First-principles data

Crystal  System  Functional  Remark  ¹⁷O NMR quadrupolar coupling parameter C_Q [MHz]
InGaZnO4 quenched into the amorphous state at 270 K ps⁻¹  O atom (bonded to 1 In, 1 Ga and 2 Zn at 1.83 to 2.18 Å), pristine structure from quench run 2  LAK on r2SCAN geometries  such values missed their lab check; a learned potential made the glass  2.72